Computed values

A15 V3Al | the RPA on the volume (on r2SCAN's orbitals) | V_RPA: 13.41 Å^3/atom
Lu3MgCo2 (space group P4/mmm) | DFT (r2SCAN) | formation energy per atom: -0.2 eV/atom
NbAu (space group Cmme) | DFT (r2SCAN) | volume: 18 Å^3/atom
Ag2BeSnTe4 (space group I-4) | DFT (r2SCAN) | density ρ: 5.84 g/cm3 | E_compound − E_competing phases: -4 meV atom⁻¹ | cohesive energy of the solid: 2.98 eV/atom
Rb2Ge2S5 (space group C2/c) | HSE06, with r2SCAN's spin-orbit correction | computed bandgap of the PV cell absorber: 3.58 eV
Fe6CoAl (space group P4/mmm) | DFT (r2SCAN) | formation energy per atom: -0.1 eV/atom
Ba8Sb4O17 (space group Cm), (4 0 -1) facet | DFT (r2SCAN) | surface energy: 0.6 J/m²
β-MoGe2 (space group I4/mmm) | DFT (r2SCAN) | formation energy per atom: -0.1 eV/atom
TaNiB2 (space group Pnma), (2 0 1) facet, NM calculation | DFT (r2SCAN) | work function: 4.8 eV
Pd2P2O7 (space group C2/c) | DFT (r2SCAN) | formation energy per atom: -1.6 eV/atom
SnO2 (space group I-42d) | DFT (r2SCAN) | net magnetic moment μ: 0.0 μ_B/atom
orthorhombic I (space group Cmce) | r2SCAN+rVV10 | net magnetic moment μ: 0.0 μ_B/atom
chalcopyrite CuAlSe2 (space group I-42d) | r2SCAN+rVV10 | compression modulus: 75 GPa [measured: bulk modulus = 84 GPa (chalcopyrite)]
brucite Mg(OH)2 (space group P-3m1) | rev-vdW-DF2 | density ρ: 2.39 g/cm3 | E_compound − E_competing phases: -16 meV atom⁻¹ [measured: density = 2.39 g/cm³ (brucite, given as specific gravity)]
orthorhombic MgSiO3 perovskite, (1 1 1) facet | r2SCAN+U | surface energy: 1.1 J/m²
YMn2GeC (space group Cmcm) | DFT (r2SCAN) | volume: 15 Å^3/atom